Within LAK on r2SCAN geometries, an In atom (neighbours O at 2.01, 2.11, 2.15, 2.20 and 2.28 Å; nearest metal In at 3.30 Å; 4.87 Å from the defect) at an O vacancy (charge +1; the missing O was bonded to 2 In, 1 Ga and 1 Zn; nearest metals In at 2.1 Å, Zn at 2.3 Å, In at 2.6 Å, In at 3.2 Å and Ga at 3.2 Å) in amorphous In-Ga-Zn oxide (In:Ga:Zn = 5:1:3) (remark: a learned potential made the glass; it may ionize in a larger cell; this form is never the stable one in HSE06) is found to have an integrated s spin density within the atom's PAW sphere of 0.003 electrons, a p spin population ρp inside the atom's PAW sphere of 0.002 electrons and a net spin of d character in the atom's projector augmented-wave sphere of 0.001 electrons. the reaction cyclo[CH2CH2CH2CH2CH2CH]* → cyclo[CH2CH2CH2CH2CHCH]* + H* on Si-terminated hexagonal MoSi2(10-11) was studied in r2SCAN+rVV10//rev-vdW-DF2 (remark: the same calculation in rev-vdW-DF2 missed its lab check), where its ETS − EIS, with the adsorbed reactant as initial state equals 1.48 eV. Within PBE0-D3(BJ)/SMD//B3LYP-D4 with no outer waters, the aqueous conversion of [Ta(C4H4O6)(OH)3(H2O)] (distorted octahedral, singlet, ligand bound by 1 alcohol O and 1 carboxyl O, protonated at alcohol O and carboxyl O) to [Ta(C4H3O6)(OH)2(H2O)] (octahedral, singlet, ligand bound by 1 alcohol O and 2 carboxyl O, protonated at alcohol O) (balanced by liquid water; ligand, in any protonation state: L-tartrate) (remark: not checked against measurements) is found to have a standard Gibbs free energy change at 25 °C of 36.7 kJ mol⁻¹. Within rev-vdW-DF2, AlHCl2 adsorbed on the Ru(0001) surface (remark: this method missed its lab check on binding energies) is found to have a harmonic Gibbs free energy of adsorption at 10 Pa and 200 °C of -1.66 eV, a harmonic Gibbs free energy of adsorption at 10 Pa and 300 °C of -1.41 eV and a harmonic Gibbs free energy of adsorption at 10 Pa and 400 °C of -1.16 eV. Within LAK on r2SCAN geometries, an In atom (neighbours O at 2.13, 2.14, 2.14, 2.23 and 2.29 Å; H at 1.90 Å; nearest metal Zn at 2.99 Å; 1.9 Å from the defect) at interstitial H (charge -1; as H on metal; nearest metals In at 1.9 Å, In at 1.9 Å, Ga at 3.2 Å, Ga at 3.2 Å and Zn at 3.3 Å) in low-density a-InGaZnO4 model with ρ = 4.75 g·cm⁻³ (remark: such values missed their lab check, which had only other elements; a learned potential made the glass; usually not the lowest form at this charge; includes a lasting rearrangement of the glass; the sign means little, as η is near 1) is found to have a QCC C_Q for In-115 of 74 MHz and a ηQ of 0.90. the reaction Mo(C6H6)(CO)3(g) → Mo(s) + C6H6(g) + 3 CO(g) was studied in RPBE//rev-vdW-DF2 (remark: this method missed its lab check, putting depositions too far uphill), where its ΔEel for the reaction equals 1.88 eV, its ΔG_rxn (200 °C, each gas at 1 bar) equals -0.38 eV, its ΔG_rxn (300 °C, each gas at 1 bar) equals -0.81 eV and its ΔG_rxn (400 °C, each gas at 1 bar) equals -1.23 eV. Within PBEsol on rescaled r2SCAN geometries, an isolated 0.62 nm thick (111) slab of Cu (Fm-3m) (3 atomic layers, with 9 Cl atoms/nm² adsorbed in an ordered layer on the top face, 300 K, current along [10-1]) (remark: not checked against measurements; the adsorbed atoms are so close that they probably repel and overlap) is found to have a Sharvin conductance per width GSh/W at a Fermi-level offset of -0.2 eV of 7.21 G₀/nm, a Sharvin conductance per width GSh/W at a Fermi-level offset of -0.1 eV of 6.97 G₀/nm, a Sharvin conductance per width GSh/W at a Fermi-level offset of +0.1 eV of 7.65 G₀/nm and a Sharvin conductance per width GSh/W at a Fermi-level offset of +0.2 eV of 8.00 G₀/nm. Within rev-vdW-DF2, the band of the rock of CH3 bonded to Si (mixed with the antisymmetric Si-C stretch of CH3 bonded to Si; the 2nd highest in wavenumber of 3 such; 6 modes per cell) on amorphous SiO2 with surface trimethylsilyloxy (2.1 nm⁻²) and OH (2.1 nm⁻²) species (1.5 nm² cell) (remark: such values missed their lab check in r2SCAN+rVV10; one small patch, and a learned potential made the glass) is found to have an intensity-weighted ⟨ν̃_harm⟩ of 750 cm^-1. BuPO3H2 adsorbed on TiN(111), with a full layer of NH in the places of the next N (coverage 0.68 per nm², intact) was studied in r2SCAN+rVV10 (remark: an idealized termination), where its Bader charge on the adsorbate (net, positive for electron loss) equals -0.07 e and its change in surface work function due to the adsorbate equals 0.26 eV. Within r2SCAN on r2SCAN+rVV10 geometries, a Cl atom (in Cl3Ti; bonded to Ti; Cl-Ti 2.22 Å) of reacted TiCl4 (split into Cl3Ti (on Al and O) and Cl (on Al)) on pristine am-Al2O3 surface (coverage 0.90 per nm²) (remark: one small patch, and a learned potential made the glass; other products may be lower) is found to have a Bader effective charge of chlorine in the ground state of -0.53 e, a net Bader charge of the core-ionized chlorine atom, core-hole charge included of 0.10 e and an adsorbate's uptake of Bader electrons in response to core ionisation (overstates the charge transfer) of 0.22. a vacancy of W in free-standing monolayer WSSe (Janus 2H) was studied in dielectric-dependent range-separated hybrid r2SCAN (remark: such values missed their lab check), where its (−/2−) level relative to the valence band maximum equals 2.48 eV, its (−/2−) level's depth below the conduction band minimum equals 0.29 eV and its position of the -1/-2 defect transition level relative to E_vac equals -3.64 eV. a (100)-oriented TiO2/SiO2 superlattice in the rutile structure (3 and 1 cation planes in turn, stress-free, space group P2/m, the ideal rutile cell's axes, single domain at 0 K and fixed strain) was studied in DFT-PBEsol (remark: the same calculation in r2SCAN+rVV10 missed its lab check; undoped rutile TiO2 comes out much too soft), where its finite-field dielectric constant along the stacking direction between ±1 MV/cm equals 49.0, its out-of-plane ΔP at E = 1 MV/cm equals 4.25 μC/cm2 and its energy storage density (ESD) for a cross-plane field of 1 MV/cm equals 2.12 J/cm³.